Compound  Space group  Case  Theory  Volume [Å³/atom]
Sn3Fe13  Pm-3m, cubic  -  DFT (PBEsol)  13
RuCr6Sc4Ge6  I4mm, tetragonal  -  DFT (PBE)  16
Sr2RuNbO6  P4/mmm  -  SevenNet-0 (machine-learned potential)  13
Sn2SSe3  P3m1, trigonal  -2.25% biaxial strain parallel to (0001)  PBE+D3(BJ)  24
K2CuSbCl6  Fm-3m  -  MACE-MPA-0 (machine-learned potential)  28
MgZnO2  P4/mmm  -3% biaxial strain in the (001) plane  PET-OMat-S+D3(BJ) (machine-learned potential)  9
La4PbSrO8  Amm2, orthorhombic  -  DFT (PBE)  18
TiHfSr3O7  I4mm, tetragonal  -  DFT (r2SCAN)  14
GeSi4  R3m, rhombohedral  uniaxially strained by +3% along [0001]  GFN1-xTB (tight binding)  23
MoNbS4  R3m, rhombohedral  -  DFT (LDA)  17
Ni6FeMn  P4/mmm, tetragonal  +0.8% biaxial strain parallel to (001)  MEAM (force field)  11
Sn2Cu5Pd  Pm, monoclinic  uniaxially strained by -1% along [100]  SevenNet-0 (machine-learned potential)  15